Calculated properties

a-SiO₂ slab with 4.1 surface OH per nm², reaction [C4H12NSi]* + Mo(PhEt)2 → [C4H12NSi]Mo(PhEt)* + PhEt (Mo(PhEt)2 = bis(ethylbenzene)molybdenum) at a full inhibitor layer of bis(dimethylamino)dimethylsilane (bound by SiMe2(NMe2)2 + H* → SiC4H12N* + C2H7N; 2.1 per nm²), surface cell area 1.45 nm², p = 10 Pa
functional: transition-state theory on rev-vdW-DF2//r2SCAN+rVV10
remark: not checked against measurements; from a constrained structure, not a true saddle; one patch of a glass that a learned potential made; the slab has a lower form; with estimated vibrations
log10(net TOF / s⁻¹) at 150 °C, without competing reactions: -20.5
log10(net TOF / s⁻¹) at 250 °C, without competing reactions: -16.5
log10(net TOF / s⁻¹) at 350 °C, without competing reactions: -13.9

gas-phase TS for protolytic formation of W(NH₂NH)Cl₅ from WCl₆ and N₂H₄ with release of HCl, reaction path with 2S+1 = 1
functional: ωB97X-D3(BJ)
absolute value of the imaginary frequency: 518 cm-1
Hirshfeld group charge Q of the atoms originating from the first reactant: -0.16 e

wurtzite GaN with 16.7% Ca and 16.7% Si on the cation sublattice, (0001) film, -2% epitaxial strain, one Ga₃₂Ca₈Si₈N₄₈ SQS supercell
functional: r2SCAN+rVV10
remark: not checked against measurements
static k value perpendicular to the c-axis at fixed strain: 10.07
static k value along c at fixed strain: 11.84

gas-phase reaction InMe2Cl + NH3 → InMeCl(NH2) + CH4
functional: transition-state theory on ωB97M(2)//PBE0-D3(BJ)
remark: not checked against measurements; the barrier from the reactants' complex may be much higher
log10 of the reaction frequency per molecule (s⁻¹) in 100 Pa of co-reactant at 200 °C: -7.2
log10 of the reaction frequency per molecule (s⁻¹) in 100 Pa of co-reactant at 300 °C: -5.4
log10 of the reaction frequency per molecule (s⁻¹) in 100 Pa of co-reactant at 400 °C: -4.2

bare Ru(0001), ordered monolayer of the amine C4H11N (R-NH2 → RNH2*, R = butyl), 3.97 molecules per nm², 1 per cell
functional: rev-vdW-DF2
remark: this kind of calculation missed its lab check; such tilts were far too large
chain tilt with respect to the substrate normal: 58 °

aqueous cleavage of the Si-H bond of Si(SiH3)(PH2)(OH)-H (a cluster model of silicon with phosphorus) by OH⁻, associative pathway, 3 additional explicit waters, etchant concentration 1 mol/L
functional: ωB97M-V/SMD//B3LYP-D4
remark: this method missed its lab check; the change with temperature is unreliable
ΔG‡(80 °C, largest rise from reactants or any earlier minimum): 54.9 kJ/mol
log10 k (Eyring, per bond, k in s⁻¹, 80 °C, 1 M etchant): 4.7

reactant complex of the gas-phase oxidative addition Rh(hfac)(CO) + NH3 → RhH(hfac)(NH2)(CO), singlet; hfac: hexafluoroacetylacetonate
functional: PBE0-D3(BJ)//ωB97X-D3(BJ)
remark: not checked against measurements
ΔH(298 K) relative to separated reactants: -179.1 kJ/mol

amorphous Al₂O₃ surface with OH at an areal density of 7.2 nm⁻², surface Al atom (bonded to 6 O; 2.8 Å below the surface's top heavy atom)
functional: r2SCAN on r2SCAN+rVV10 geometries
remark: one small patch, and a learned potential made the glass; the surface is metastable, as it has a lower form
net Bader charge of the aluminum atom in the ground state: 2.51 e
Bader atomic charge q(Al) in the core-hole final state, hole charge counted: 2.97 e

O-atom loss on electron ionization of gaseous IrO₂ (products: IrO⁺ + O + 2 e⁻)
functional: r2SCAN-D4//ωB97X-D3(BJ)
remark: not checked against measurements; includes a large, rough spin-orbit shift
thermochemical onset at 0 K: 14.92 eV

substrate-free ZrO₂ film 5 cation layers thick, cut parallel to the (211) plane of the antipolar Pbca crystal, ε_∥ = +1.5% (biaxial), both faces clean, (hkl) in the 10.1 × 5.3 × 5.1 Å setting
functional: one-shot HSE06 on r2SCAN+rVV10 orbitals and geometries
remark: this method missed its lab check; the k-mesh can miss a band edge
depth of the bulk valence band maximum below the average of the two surface vacuum levels: 8.02 eV

diamond cubic Si, substitutional chromium dopant (Cr_Si), energetically preferred configuration in each charge state
functional: HSE06 hybrid DFT
relaxation volume in charge state 0: 5.0 Å^3
slope of the defect formation energy versus biaxial strain in the (001) plane (tensile positive) for charge state 0: -39 meV/%
strain derivative of the defect formation energy under uniaxial tension along [110], charge state 0: -18 meV/%

gas-phase dissociation GaCl2(Me-amd)⁺ → GaCl(Me-amd) + Cl⁺, Me-amd: N,N'-dimethylacetamidinato
functional: ωB97M-V//ωB97X-D3(BJ)
remark: not checked against measurements
ΔE of dissociation at 0 K: 9.28 eV

Ge(100)-(2×1) with H-Ge-Ge-H surface dimers, reaction Ge-H* + TiCl4 → Ge-TiCl3* + HCl (ligand exchange on a hydrogen-ended surface), 1.28 nm² surface cell
functional: transition-state theory on HSE06-D3(BJ)//r2SCAN+rVV10
remark: not checked against measurements
log10(k/s⁻¹) from the adsorbed state at 300 °C: 2.0
log10(k/s⁻¹) from the adsorbed state at 400 °C: 3.6

β-phase Ga₂O₃ (C2/m) at a doping level of 1.6×10²¹ cm⁻³ (Ti substituting for 4.17% of the Ga atoms), periodic neutral impurity centers of C_1h symmetry, 6 O in the first coordination shell, pristine r2SCAN lattice vectors, non-SOC calculation
functional: LAK on r2SCAN geometries
remark: not checked against measurements; dopant states pin the Fermi level, so the carrier count is an estimate
M_tot per dopant: 0.96 Bohr magnetons
magnetic moment of the titanium atom: 0.85 Bohr magnetons
magnetic moment on the nearest neighbors of Ti: -0.02 Bohr magnetons

β-ZrF₄(-111) slab, reaction ZrBr* + 3 F* → Zr vacancy + ZrF3Br(g) at a top Zr atom (originally bonded to 6 F), 1.80 nm² surface cell
functional: HSE06-D3(BJ)//r2SCAN+rVV10
remark: not checked against measurements
energy required for desorption of the etch product: 2.37 eV

β-SiC, arsenic dopant on a carbon site (As_C)
functional: DD-RSH-CAM
remark: a further charge may be stable; this method missed its lab check
highest stable charge state: 1 e
minimum stable charge state: 0.00 e

aqueous reaction with reactants HCl and Si(OH)₂(SiH₃)₂ and products SiCl(OH)₂(SiH₃) and SiH₄, undissociated solutes at 1 mol L⁻¹ in pure water, no explicit solvent molecules
functional: ωB97M-V/C-PCM//B3LYP-D4
remark: checked against only a few measurements
ΔG of reaction (25 °C): -122.8 kJ/mol

a free-standing (011) film of 8 cation layers cut from polar orthorhombic (Pca21) HfO2, polar axis c, with 2 × (OH⁻ added on the positive face and H⁺ added on the negative face) per 37 Å² cell
functional: r2SCAN+rVV10
remark: not checked against measurements; it may have no barrier to the lower form; only metastable
mean QTAIM charge of the cations in cation plane 7 from the surface at the positive end of the polarization: 2.65 e
mean QTAIM charge of the cations in cation plane 8 from the surface at the positive end of the polarization: 2.60 e

reaction Al(MeCp)(CH3)* → Al(CH3)* + (MeCp)* on Al/Sc-terminated Al3Sc(111)
functional: harmonic transition-state theory on optB88-vdW//rev-vdW-DF2
remark: the same calculation in rev-vdW-DF2 missed its lab check on barriers; the saddle has no imaginary mode on a rigid slab
log10 of the forward rate coefficient in s⁻¹ at 200 °C: 11.4
log10 of the forward rate coefficient in s⁻¹ at 300 °C: 11.7
log10 of the forward rate coefficient in s⁻¹ at 400 °C: 11.9
log10 of the reverse rate constant in s⁻¹ at 300 °C, per site at unit coverages: 4.5

oxygen interstitial defect in amorphous In-Ga-Zn oxide of metal composition In:Ga:Zn = 1:1:4, at a site where it rests at charge 0 as a peroxide ion, with O bonded to Zn at 1.94 Å, Zn at 2.02 Å, Zn at 2.26 Å, and O bonded to In at 2.11 Å, In at 2.19 Å
functional: HISS
remark: a learned potential made the glass; not checked against measurements, and a related check on crystals missed; a single hole may be bound too weakly; one site in one model
effective electron correlation energy (U): -2.47 eV

aqueous cleavage of the Si-O bond of Si(OH)-O at a corner of the cage Si4O6, whose other corners bear H (a cluster model of SiO2) by HF with H3O⁺, explicit solvation by 3 extra waters, 1 molar etchant in preassociated form, associative channel
functional: ωB97M-V/SMD//B3LYP-D4
remark: this method missed its lab check
Gibbs free energy of the reactant complex relative to the separated reactants at 25 °C: 35.6 kJ/mol
free energy of TS1 (Si–F formation with H transfer) relative to the isolated reactants at 25 °C: 48.6 kJ/mol
Gibbs free energy of the intermediate (adduct) relative to the separated reactants at 25 °C: 38.9 kJ/mol
G(TS2) − G(separated reactants) for Si–O bond breaking with H transfer at 25 °C: 42.1 kJ/mol
relative Gibbs energy of the post-reaction complex (25 °C, separated reactants as zero): -58.3 kJ/mol

cassiterite (SnO₂), nitrogen dopant on an oxygen site (N_O), charge +3, spin 1, about C1 symmetry, nucleus: Sn with 5 O at 1.97 to 2.07 Å, 2.56 Å from the atom with the most spin
functional: HSE06 hybrid DFT
remark: this charge is never the stable one; the isotropic part lacks core polarization
smallest-magnitude principal value of the ¹¹⁹Sn hyperfine tensor: 71.4 MHz
principal ¹¹⁹Sn hyperfine coupling constant of intermediate magnitude: 87.8 MHz
tin-119 hyperfine tensor eigenvalue with the largest absolute value: 88.3 MHz

P21/c ZrO₂ with 6.25% of the cations replaced by Ti, epitaxially strained to the (111) plane of the polar phase at 0% biaxial strain, in its own lowest-energy orientation, single Zr₃₀Ti₂O₆₄ SQS
functional: DFT (PBEsol)
remark: not checked against measurements; the monoclinic phase is strongly distorted
shortest axis of the pseudocubic unit cell: 5.067 angstrom
intermediate pseudocubic lattice parameter: 5.167 angstrom
largest of the three pseudocubic cell lengths: 5.390 angstrom

clean (110) surface of tungsten, MoF6 adsorbed on a full inhibitor layer of butanethiol (bound by BuSH → C4H9* + S* + ½ H2; 2.7 per nm²), less one molecule per cell,, 1.48 nm² supercell
functional: transition-state theory on r2SCAN+rVV10
remark: not checked against measurements; with estimated vibrations
activation energy for molecular desorption from the Arrhenius equation at 400 °C: 3.40 eV
log10 of the pre-exponential factor for molecular desorption in s⁻¹ at 400 °C: 16.6
lg(k_des/s⁻¹), molecular desorption, T = 250 °C: -16.2
lg(k_des/s⁻¹), molecular desorption, T = 400 °C: -8.9
lg(k_des/s⁻¹), molecular desorption, T = 550 °C: -4.3